According to HSE06 hybrid DFT, a near-interface Si DB (three Si back bonds) with extra Cl in Al2O3/Si(001) (0.6 Å from the bottom Al2O3/Si(001) interface (interface 2), on the Si side) (remark: one site in one model; shallow levels aren't counted; a lower structure may be missing) has a single stable charge state over the full range of EF in the Si gap of 0.00 e.

According to HSE06 hybrid DFT, a pair made of a Na atom occupying a Mg lattice site and a Ga atom occupying a Mg lattice site in MgO (magnesium oxide) (space group Fm-3m) (charge -1, spin 1/2, about C2v symmetry, nucleus: Ga with 6 O at 2.08 to 2.29 Å, part of the defect and with the most spin) (remark: this charge is never the stable one; the sign means little, as η is near 1) has a nuclear quadrupole coupling constant (NQCC) of gallium-69 of 4.56 MHz and an EFG asymmetry parameter η of 0.96.

At the GGA-PBEsol level, the band of the S-H stretch of weakly hydrogen-bonded SH bonded to Ge (one mode per cell) at the reacting site before the step S-H* + SiMe3(NMe2) → S-SiMe3* + HNMe2 on 2×1-reconstructed (100) face of germanium with each row consisting of identically oriented SH–Ge–Ge–H dimers (supercell cross-section 1.3 nm²) shows a harmonic normal-mode frequency of 2477 cm^-1.

At the r2SCAN+rVV10 level, the reaction Mn(PEt3)* + PEt3(g) → Mn(PEt3)2* at a top Mn atom (originally bonded to 5 Cl) on MnCl2(10-14) surface (1.58 nm^2 surface supercell) (remark: not checked against measurements; a state may be metastable) shows a reaction energy of ligand uptake of -0.46 eV.

At the r2SCAN+rVV10 with HSE06 band edges level, a Bi atom occupying an As lattice site in ordered AlSb0.5As0.5 (space group P-4m2) (alloy with an ordered atomic arrangement) shows a single stable charge state of the dopant of 0.00 e.

According to rev-vdW-DF2, Al(CH3CH(CH2)CH3)3 adsorbed on Al/Sc-terminated Al3Sc(111) precovered with 2.0 (MeCp) per nm² (2.03 nm² cell) (remark: this method missed its lab check on clean surfaces; it binds differently on the clean surface) has an adsorption energy relative to that on the clean surface (positive = destabilized) of 0.23 eV.

At the transition-state theory on RPBE//r2SCAN+rVV10 level, the etch step (*O)3Si(NH2) + H2O(g) → (*O)2Si(NH2)(OH) + *OH (H2O breaking the Si-O back bond) on α-cristobalite SiO2(101) with 4.9 × 10¹⁴ NH2 cm⁻² (supercell cross-section 1.63 nm²) (remark: r2SCAN+rVV10 missed its lab check on barriers; the surface is metastable, as it has a lower form) shows a decadic logarithm of the barrier-crossing frequency per vacant site in s⁻¹ from the gas at 1 Torr and 25 °C of -25.5, a decadic logarithm of the barrier-crossing frequency per vacant site in s⁻¹ from the gas at 1 Torr and 250 °C of -13.8 and a decadic logarithm of the barrier-crossing frequency per vacant site in s⁻¹ from the gas at 1 Torr and 600 °C of -7.5.

According to LAK ΔSCF on r2SCAN geometries, a Ga atom (with a share of the trapped electrons; neighbours O at 1.86, 1.87 and 1.92 Å; nearest metal Ga at 2.63 Å; 1.62 Å from the defect) at an O vacancy (charge 0; the missing O was bonded to 2 Ga and 1 Zn; nearest metals Ga at 1.5 Å, Ga at 1.6 Å, Zn at 2.3 Å, Zn at 3.3 Å and Ga at 3.6 Å) in amorphous Ga-Zn oxide (Ga:Zn = 1:1) (remark: not checked against measurements; a learned potential made the glass) has a gallium 2p core-level binding energy minus its mean value in the film without defects of -0.40 eV.

At the r2SCAN+rVV10 level, one Ar atom in ZrSiO4 in the amorphous state (at one cell's bottleneck, in a ring of 2 Zr, 3 Si and 5 O atoms, centred 1.68 Å from the nearest atom of the undisturbed glass, closest contact Ar to O 2.59 Å) (remark: not checked against measurements; a learned potential made the glass; bonds of the glass change) shows a permeation barrier (highest point on the lowest-barrier path through the glass, relative to the free gas) of 2.58 eV, a migration barrier from the lowest-energy site to the highest saddle point on the most favorable path through the glass of 2.33 eV and a ZPE correction to the permeation barrier of 0.03 eV.

At the PBEsol + Landauer transport level, tin on the Al sublattice at the Σ3 (111)[1-10] symmetric tilt grain boundary in NiAl with the CsCl structure (7.04 solute atoms/nm²) (remark: the same calculation in r2SCAN missed its lab check on pure metals' clean boundaries; may not be converged) shows a ΔRA relative to the clean boundary of -0.051 fΩ m², a resistance-area product of 0.628 fΩ m², an average electron reflection coefficient of 40.5 % and a Landauer conductance per unit area of 0.6446 ×10¹⁵ S/m².

At the HISS level, interstitial O in amorphous In-Ga-Zn-O with an In:Ga:Zn atomic ratio of 3:1:2 (site whose relaxed q = 0 state is a peroxy group, bonds in Å: first O to Zn 1.99, In 2.29 and In 2.36, second O to In 2.15 and 2.48) (remark: a learned potential made the glass; not checked against measurements, and a related check on crystals missed; one site in one model) shows an E_CBM - E(0/2−) of 1.39 eV and an E(0/2−) - E_VBM of 1.72 eV.

According to r2SCAN meta-GGA, an O atom (of a hydroxyl; neighbours Zn at 1.99 Å (which has 4 O), In at 2.27 Å (6 O), In at 2.36 Å (6 O); H at 0.967 Å; 0.97 Å from the defect) at interstitial H (charge +1; as a hydroxyl; nearest metals Zn at 2.4 Å, In at 2.6 Å, In at 2.7 Å, Zn at 2.9 Å and Zn at 3.0 Å) in amorphous In-Ga-Zn oxide (In:Ga:Zn = 1:1:2) (remark: such values missed their lab check; a learned potential made the glass) has a ¹⁷O NMR quadrupolar coupling parameter C_Q of -6.75 MHz and an EFG asymmetry parameter η of 0.19.

At the PBE0-D3(BJ)//ωB97X-D3(BJ) level, the reactant-side complex in the gas-phase protolytic ligand exchange Ti(CH3)Cl3 + (CH3)3CNH2 → Ti((CH3)3CNH)Cl3 + CH4 (multiplicity = 1) (remark: not checked against measurements) shows a ΔH_298 with respect to the isolated reactants of -58.8 kJ/mol.

At the TASK level, H interstitial near the amorphous Al2O3/amorphous SiO2 interface (distance to interface 1 = 3.0 Å, in a-Al2O3, CN(O) = 1 at q = +1, CN(Al) = 2 at q = -1) (remark: one site in one model; its depth differs with its charge; the same calculation in HSE06 missed its lab check) shows an Et − Ev (+1/-1), a-Al2O3 of 3.16 eV.

At the r2SCAN ΔSCF on r2SCAN+rVV10 geometries level, a C atom (in C2H5Zn; bonded to 3 H and C) of the adsorbed product of the step Si-H* + ZnEt2 → Si-ZnEt* + C2H6 on H-terminated Si0.5Ge0.5(100)-(2×1) (one H per dimer atom) (coverage = 0.82/nm2) (remark: its lab check passed, but had no case like this; one random arrangement of the alloy; the product may have lower forms) shows a BE(C 1s) relative to E_vac of the surface prior to adsorption (single-line experimental calibration) of 289.24 eV.

According to rev-vdW-DF2, the elementary step CHNH* + * → CNH* + H* on Ni2Al3(10-11) with Al termination has a transition-state C–H bond length for the bond being broken of 2.00 angstrom, a magnitude of the imaginary vibrational wavenumber at the saddle point, slab kept rigid of 696 cm^-1, a net adsorbate charge at the transition state from Bader analysis of -2.75 e and a ZPE correction to Ea,fwd of -0.18 eV.

According to LAK on r2SCAN geometries, a Zn atom (bonded to 4 O; 3.75 Å from the defect) at interstitial H (charge -1; as a hydroxyl; nearest metals Zn at 2.3 Å, Zn at 2.3 Å, Zn at 2.4 Å, Zn at 2.4 Å and Zn at 2.5 Å) in amorphous Ga-Zn oxide (Ga:Zn = 1:5) (remark: such values missed their lab check; a learned potential made the glass; it may ionize in a larger cell; metals trap two of the electrons, and in HSE06 such forms are almost never as stable as charge +1; includes a lasting rearrangement of the glass; the sign means little, as η is near 1) has a nuclear quadrupole coupling constant C_Q of ⁶⁷Zn of 9.1 MHz.

According to GGA-PBEsol, the band of the bend of OH bonded to two Hf (mixed with the Hf-O stretch of OH bonded to two Hf; the 3rd highest in wavenumber of 3 such; one mode per cell) at the reacting site after the step O-H* + O-MoO2Cl* → (O)2MoO2* + HCl (earlier: MoO2Cl2 binds at O-H and loses Cl as HCl) on hydroxylated m-HfO2(001) with 7.6 bridging OH/nm² (supercell cross-section 1.1 nm²) (remark: not checked against measurements; the product may have lower forms; less sure, as it couples to atoms that were held) has an out-of-plane IR intensity per cell of 13 km/mol.

At the PW6B95-D3(BJ)//ωB97X-D3(BJ) level, the gas-phase abstraction Co(EtCp)2 + CH3 → Co(cyclo[C(CHCH3)CHCHCHCH])(EtCp) + CH4 (remark: the same calculation in ωB97M-V missed its lab check on activation energies) shows an activation enthalpy at 298 K relative to the separated reactants on the triplet surface of 19.7 kJ/mol.

At the binary-encounter-Bethe (BEB) theory on G0W0 levels//ωB97X-D3(BJ) level, gaseous Ni(CO)3 (name: tricarbonylnickel) (remark: not checked against measurements) shows a maximum total electron ionization cross section σ_max of 13.1 Å² and an electron energy at which the ionization cross section peaks of 104 eV.

According to r2SCAN with HSE06 band edges + a polaron self-interaction correction, a Li atom occupying a Zn lattice site in ordered Mg0.25Zn0.75Se (space group P-43m) (atomically ordered alloy, growth limit most favourable to defect formation, lithium and zinc chemical potentials of -2.13 and -1.67 eV, respectively, measured from the elements) (remark: not checked against measurements) has an E_f(q = 0, EF = E_VBM) of 1.02 eV.

According to r2SCAN+rVV10 on rev-vdW-DF2 geometries, an ordered monolayer of the thiol C10H5F17S (R-SH → RS* + ½ H2, R = 1H,1H,2H,2H-perfluorodecyl) on bare Ni(111) substrate (remark: not checked against measurements; a small difference, which magnifies errors) has an incremental reaction energy per added molecule (2.40 → 2.75 nm⁻², negative if exothermic) of -1.9 eV and an incremental reaction energy per added molecule (2.75 → 3.21 nm⁻², negative if exothermic) of -4.0 eV.

According to HSE06 ΔSCF on r2SCAN+rVV10 geometries, a surface Ga atom (bonded to 3 N, and to Cl of the adsorbate; 0.1 Å below the adsorbate-free surface's top heavy atom; Ga-N 1.82 to 1.94 Å, Ga-adsorbate Cl 2.31 Å; one of 2 alike) beside intact adsorbed Si2Cl6 on clean (10-10) surface of GaN (coverage = 1.01/nm2) (remark: its lab check passed, but had no case like this; partly dissociated, with a bond stretched by over 18%; its calibration, in a metal, may not carry over; at best metastable, as a reacted form is lower) has a BE(Ga 2p3/2) relative to E_vac of the surface prior to adsorption (single-line experimental calibration) of 1121.80 eV.

According to r2SCAN+rVV10 on rescaled rev-vdW-DF2 geometries, S in place of one N atom 4.3 Å below the TiN(100) surface (remark: the same calculation in rev-vdW-DF2 missed its lab check on pure metals) has a substitution energy (S taken from gaseous H2S minus H2, N returned to gaseous NH3 minus 3/2 H2) of 2.74 eV.